Calculated properties

r²SCAN-D4//ωB97X-D3(BJ) run on gas-phase reaction CpRh(C2H4)2 + PH3 → Rh(C2H4)2(PH2) + C5H6 (remark: the same calculation in ωB97M-V missed its lab check on activation energies) finished: enthalpy of the singlet transition state relative to the separated reactants at 298 K = 108.3 kJ/mol
binary-encounter-Bethe (BEB) theory on G0W0 levels//ωB97X-D3(BJ) run on gaseous BHI, name: hydridoiodoboron (remark: not checked against measurements) finished: E(σ_max) for electron-impact ionization = 56 eV